Crystal & Theory & Remark & Harmonic lattice specific heat C$_V$ at 500 K [kJ/(kg K)] & Harmonic lattice specific heat C$_V$ at 600 K [kJ/(kg K)] \\
\hline
Si$_{0.51}$B$_{0.25}$Zr$_{0.24}$O$_{1.272}$N$_{0.402}$ glass & r2SCAN+rVV10 & a learned potential made the glass & 0.810 & 0.862 \\